First-principles data

When GdY₂Sc₂ZrO₁₂ (No. 8) is calculated with r2SCAN meta-GGA, the density is 5.33 g/cm³, the energy above competing phases is 96 meV/atom and the cohesive energy is 6.53 eV/atom.

When BaSiC₃ (No. 191) is calculated with r2SCAN meta-GGA, the density is 4.10 g/cm³, the energy above competing phases is 19 meV/atom, the cohesive energy is 6.15 eV/atom and the states at Fermi level is 0.31 per eV per atom.

When Li₂TaAl (No. 216) is calculated with r2SCAN meta-GGA, the density is 5.85 g/cm³, the energy above competing phases is 529 meV/atom, the cohesive energy is 3.32 eV/atom and the states at Fermi level is 0.37 per eV per atom.

When Nb₄C₂N (No. 139) is calculated with r2SCAN meta-GGA, the density is 7.85 g/cm³, the energy above competing phases is 99 meV/atom, the cohesive energy is 7.30 eV/atom and the states at Fermi level is 0.42 per eV per atom.

We ran r2SCAN meta-GGA on Si₄O₇Te (No. 36) and found that its density is 2.12 g/cm³, its energy above competing phases is 54 meV/atom and its cohesive energy is 6.01 eV/atom.

We ran r²SCAN+U on Li₃BiNi₂O₆ (No. 70) and found that its density is 6.27 g/cm³ and its energy above competing phases is -21 meV/atom.

We ran r2SCAN meta-GGA on MoPt2-type VPt₂ and found that its density is 16.78 g/cm³, its energy above competing phases is -40 meV/atom and its states at Fermi level is 0.54 per eV per atom.

When NaYS₂ (No. 166) is calculated with r²SCAN+rVV10, the density is 3.27 g/cm³, the energy above competing phases is -150 meV/atom and the cohesive energy is 5.06 eV/atom.

When Ca6Mg21Si2 (R3m) is calculated with r2SCAN meta-GGA, the density is 1.82 g/cm³, the energy above competing phases is 83 meV/atom, the cohesive energy is 2.07 eV/atom and the states at Fermi level is 0.48 per eV per atom.

When CaPbBi₂Mn₄Al₂O₁₆ (No. 6) is calculated with r²SCAN+U+rVV10, the density is 6.32 g/cm³ and the energy above competing phases is 34 meV/atom.

When Ba₂Pd₅Ge₄ (No. 64) is calculated with r2SCAN meta-GGA, the density is 7.84 g/cm³, the energy above competing phases is -6 meV/atom, the cohesive energy is 4.35 eV/atom and the states at Fermi level is 0.37 per eV per atom.

When Hf₃Pt₂B₄ (No. 71) is calculated with r2SCAN meta-GGA, the density is 14.50 g/cm³, the cohesive energy is 7.15 eV/atom and the states at Fermi level is 0.247 per eV per atom.